First-principles data

Formula, Symmetry, System, Theory, Remark, Result
cobalt, Fm-3m, "substitutional-interstitial Mn-N pair (Mn on the Co site), 108-site supercell", DFT (r2SCAN), -, distance between the manganese and nitrogen atoms in the most energetically favorable arrangement found 1.91 Å
gaseous Mn(NH2)(CO)3⁺, -, "sextet, cation of: amidotricarbonylmanganese", ωB97X-D3(BJ), a ground state's spin is unsure, Mn–N interatomic distance 1.869 Å; min. Mn-C distance (centre to ligand) 2.294 Å; maximum centre-to-ligand Mn–C distance 2.326 Å; C–Mn–C angle 104 °; C-Mn-N bond angle (min.) 109 °; largest ∠C–Mn–N 119 °